## Ag5Te2Se2 (C2/m)
r2SCAN+rVV10 results
Ag 4d projected DOS at the Fermi level (states/eV per Ag atom): 0.11
Te 5s projected DOS at the Fermi level (states/eV per Te atom): 0.013
Te 5p projected DOS at the Fermi level (states/eV per Te atom): 0.62
Se 4p projected DOS at the Fermi level (states/eV per Se atom): 0.45

## Zn8IrNi2 (Cmmm)
r2SCAN results
Ni 3d projected DOS at the Fermi level (states/eV per Ni atom): 0.64
Ir 5d projected DOS at the Fermi level (states/eV per Ir atom): 0.48
Zn 3d projected DOS at the Fermi level (states/eV per Zn atom): 0.009

## Au2InGeTe4 (I-4)
r2SCAN+rVV10 results
Te 5p projected DOS at the Fermi level (states/eV per Te atom): 0.58

## Al4Ga4Mg5 (I4/m)
r2SCAN results
Ga 4s projected DOS at the Fermi level (states/eV per Ga atom): 0.058
Ga 4p projected DOS at the Fermi level (states/eV per Ga atom): 0.56
Al 3p projected DOS at the Fermi level (states/eV per Al atom): 0.24

## PtSr2P2 (C2/m)
r2SCAN results
Sr 4d projected DOS at the Fermi level (states/eV per Sr atom): 0.17
Pt 5d projected DOS at the Fermi level (states/eV per Pt atom): 0.35
P 3p projected DOS at the Fermi level (states/eV per P atom): 0.30

## In8Sr3Ge3 (Immm)
r2SCAN results
Sr 4d projected DOS at the Fermi level (states/eV per Sr atom): 0.32
In 5s projected DOS at the Fermi level (states/eV per In atom): 0.065
In 5p projected DOS at the Fermi level (states/eV per In atom): 0.30
Ge 4s projected DOS at the Fermi level (states/eV per Ge atom): 0.085
Ge 4p projected DOS at the Fermi level (states/eV per Ge atom): 0.39

## BaAg2SbTe4 (I222)
r2SCAN+rVV10 results
Ag 4d projected DOS at the Fermi level (states/eV per Ag atom): 0.092
Ba 5d projected DOS at the Fermi level (states/eV per Ba atom): 0.12
Sb 5s projected DOS at the Fermi level (states/eV per Sb atom): 0.48
Sb 5p projected DOS at the Fermi level (states/eV per Sb atom): 0.080
Te 5s projected DOS at the Fermi level (states/eV per Te atom): 0.012
Te 5p projected DOS at the Fermi level (states/eV per Te atom): 0.72

## MoPt2-type Ni2Cr
r2SCAN results
Cr 3d projected DOS at the Fermi level (states/eV per Cr atom): 0.88
Ni 3d projected DOS at the Fermi level (states/eV per Ni atom): 0.84